Simulation summary

formula & symmetry & case & method & electron work function [eV] \\
\hline
LaPd4In2 & I4/mmm & (101) surface, 4.4 Å film & r2SCAN+SOC & 4.36 \\